Formula & Space group & Functional & Result \\
\hline
In3MgBa & I4mm & r2SCAN & theoretical VBM–CBM gap 0.00 eV \\
Ag6NbF12 & R-3 & r2SCAN & rigidity modulus 4.7 GPa; modulus of elasticity 13.5 GPa; Poisson ratio 0.45; theoretical density 5.34 g/cm3; bulk modulus −V(∂P/∂V) 43.9 GPa; universal anisotropy index A^U 1.8 \\
SnLa2Se & I4_1/amd & r2SCAN+rVV10 & ρλ along the worst axis 82.3 ×10⁻¹⁶ Ω m² \\
NpK3Rb2O6 & C2/m & r2SCAN+SOC & valence-band spin splitting Δ_v 0.00 meV; linear spin-splitting coefficient for holes 0.00 eV Å; conduction-electron spin splitting 0.00 meV; conduction-band spin-splitting constant α 0.00 eV Å \\